We ran RPBE ΔSCF on r²SCAN+rVV10 geometries on a surface Ru atom (bonded to 9 Ru, and to S of the adsorbate; level with the adsorbate-free surface's top heavy atom; one of 2 alike) beside reacted SOCl2 (split into OS (on Ru) and 2 × Cl (on Ru)) on clean Ru(0001) surface (areal coverage of 0.99 per square nanometer) (remark: other products may be lower) and found that its Ru 3d5/2 binding energy (referenced to the Fermi level, calibrated to one measured line) is 279.66 eV and its Ru 3d5/2 binding energy shift relative to the substrate peak is -0.34 eV.